Calculated properties

r²SCAN predicts that the (0 4 1) face of TiGeSi (#63) has a work function of 4.7 eV.